Computed values

Task: estimate the optB88-vdW//rev-vdW-DF2 result for NH2NH* on O-precovered Mo(110), 6.2 O nm⁻² (1.12 nm² cell) (remark: the same calculation in rev-vdW-DF2 missed its lab check on clean surfaces).
Answer: formation energy ΔE_f with respect to gaseous NH3 and H2 -0.49 eV and coverage-induced change in adsorption energy from the clean surface (positive if weaker) -0.09 eV

Task: estimate the DD-PBE0 result for a substitutional nitrogen impurity (N_O) in amorphous InGaZnO4 (at an O site originally bonded to Ga at 1.84 Å, Ga at 1.88 Å, Zn at 2.03 Å, Fermi level at the conduction band minimum, against ½N2 and ½O2) (remark: a learned potential made the glass; not checked against measurements, and a related check on crystals missed; a single hole may be bound too weakly; one site in one model).
Answer: defect formation energy E^f[X^q] for q = 0 4.83 eV